First-principles data

At the HSE06@PBE level, a nanosheet of ordered In0.5Ga0.5Se0.5Te0.5 (bilayer, 0° twist, Se at the hollow site) (remark: doubtful) shows an electron affinity (EA) of 4.35 eV.

According to r²SCAN+rVV10, a nanosheet of SrPbPI (remark: doubtful) has an electron affinity (EA) of 5.00 eV.